Computed values

Crystal, System, Theory, IAO partial charge of Ti [e], Intrinsic atomic orbital charge on the acetate ligand [e], Average intrinsic atomic orbital (IAO) charge per OH ligand [e], Mean net charge per inner-sphere water molecule in the intrinsic atomic orbital basis [e], IAO partial charge on the oxo oxygen [e], Highest IAO charge on any H atom [e]
[TiO(C2H3O2)(OH)2(H2O)2]- (solvent: water), "distorted octahedral, singlet, ligand bound by 1 carboxyl O; ligand, in any protonation state: acetate", ωB97M-V/SMD//B3LYP-D4 with no outer waters, 1.35, -0.64, -0.53, 0.06, -0.77, 0.420